First-principles data

According to HSE06-D3(BJ)//r²SCAN+rVV10, the ligand transfer F* + CCl4 → Cl* + CFCl3, which hands Cl to a top Si atom (originally bonded to 3 O and 1 F) on amorphous-phase SiO₂, θ(F) = 4.1 nm⁻² (surface unit cell of 1.45 nm²) (remark: r2SCAN+rVV10 missed its lab check on barriers; a higher saddle may lie on the way; one patch of a glass that a learned potential made; the saddle covers only part of the step; the saddle may be that of another motion; the surface is metastable, as it has a lower form) has an energy barrier from the adsorbed state of 2.45 eV, a transition state energy with respect to the separated reactants of 1.89 eV, an activation energy of the reverse reaction, measured from the adsorbed products of 1.78 eV and an effective barrier including desorption, defined as the largest rise from any state to a later state of 2.45 eV.
According to RPBE//r²SCAN+rVV10, the reaction GaCH3* → Ga* + CH3* (decomposition of an adsorbed fragment; the group's CH3 moves to a surface Ge atom that is two bonds from its site) bridging the two atoms of one dimer (Si and Si) on otherwise clean Si0.5Ge0.5(001)-2×1, strained to the lattice of Si (−2.0%) (2.36 nm² cell) (remark: r2SCAN+rVV10 missed its lab check on barriers; one random arrangement of the alloy; the surface rearranged as it relaxed) has an activation barrier from the start of the path of 1.02 eV and a reverse reaction barrier of 1.49 eV.
According to RPBE//r²SCAN+rVV10, the etch step (*Ge)2GeCl2 + Cl(g) → (*Ge)GeCl3 + *Ge• (Cl• breaking the Ge-Ge back bond; once the site has reacted with 1 HCl) on Ge(111), with one H on each top Ge atom (1.25 nm² cell) (remark: r2SCAN+rVV10 missed its lab check on barriers; a barrierless path may exist; its electronic state is in doubt; semilocal DFT tends to lower or remove radicals' barriers) has an activation barrier relative to the initial state of -0.08 eV, an Ea,rev of 0.20 eV and an Ea,overall (largest rise from any state to a later one) of 0.00 eV.
At the HSE06-D3(BJ)//r²SCAN+rVV10 level, the reaction GeCl4(g) + H* → GeCl3* + HCl(g) (exchange with a surface group; the two bonds swap partners) at a surface Si atom on H/Si(111) (surface cell area 1.15 nm²) (remark: not checked against measurements) shows an energy barrier measured from the adsorbed state of 2.23 eV, an ETS relative to separated reactants of 1.80 eV, a reverse reaction barrier relative to the adsorbed product state of 2.48 eV and an energetic span of the reaction path, desorption included (largest rise from any state to a later one) of 2.23 eV.
At the RPBE//r²SCAN+rVV10 level, the etch step (*N)2(*NH)Si(OH) + HCl(g) → (*N)2(*NH)SiCl + H2O(g) (HCl replacing OH) on (0001) face of beta-Si₃N₄ carrying 6.0 NH₂ and 6.0 NH groups per square nanometer (1.50 nm² supercell) (remark: r2SCAN+rVV10 missed its lab check on barriers; a higher saddle may lie on the way; a proton is already shared or passed in the adsorbed state) shows an activation energy Ea with respect to the adsorbed reactant state of 2.32 eV.
At the ωB97M-V//r²SCAN+rVV10 level, the reaction H2S(g) → SH* + H* (dissociative adsorption; SH goes to the Ga atom and H to the As atom) at two bonded surface atoms (bare Ga and bare As) on (111)A-oriented GaAs with a clean 2×2 surface (surface cell area 1.66 nm²) (remark: r2SCAN+rVV10 missed its lab check on barriers) shows an energy barrier measured from the adsorbed state of 0.94 eV, an ETS relative to separated reactants of 0.52 eV and a reverse reaction barrier of 1.17 eV.
At the r²SCAN+rVV10 level, the reaction O-H* + TiBr4 → O-TiBr3* + HBr (first ligand exchange) on hydroxylated α-Al₂O₃(0001) surface bearing 15.3 bridging OH per nm² (1.37 nm² surface cell) (remark: this method missed its lab check on barriers) shows a reaction barrier with respect to the adsorbed initial state of 1.00 eV, a TS energy relative to isolated reactants of -0.28 eV, a reverse barrier (from the adsorbed state) of 1.24 eV and an overall barrier for reaction and desorption, taken as the largest uphill energy difference from any earlier to any later state of 1.00 eV.
According to rev-vdW-DF2//r²SCAN+rVV10, the ligand transfer F* + Sn(acac)2 → acac* + SnF(acac), which hands acac to a top Zn atom (originally bonded to 4 F and 1 O) on fluorine-passivated wurtzite ZnO(101̄0) with 11.9 fluorine atoms per nm² (surface unit cell of 1.34 nm²) (remark: r2SCAN+rVV10 missed its lab check on barriers; a higher saddle may lie on the way; a lower path may exist; the barrier may be largely the molecule's release from another site; the saddle may be that of another motion; the surface is metastable, as it has a lower form) has an energy barrier from the adsorbed state of 0.56 eV.